MgGeO3 (C2/m), (001) in-plane biaxial strain of -2%
functional: rigid-ion Morse (force field)
strain energy Es: 7.374 meV atom⁻¹
⟨σ∥⟩ (tension positive): -5.363 GPa